low-density a-InGaZnO4 (ρ = 5.24 g/cm³), O atom (bonded to 2 In and 1 Zn; 3.94 Å from the defect) at an O vacancy (charge 0; the missing O was bonded to 3 In and 1 Zn; nearest metals In at 1.5 Å, In at 2.0 Å, Zn at 2.8 Å, In at 2.8 Å and In at 3.3 Å) by r2SCAN (remark: not checked against measurements; a learned potential made the glass; with the core hole its sign may differ) -> O 1s binding energy shift in the initial-state approximation, relative to the O mean in the pristine film -0.41 eV, initial-state chemical shift of the O 1s XPS binding energy from the same atom's defect-free value 0.03 eV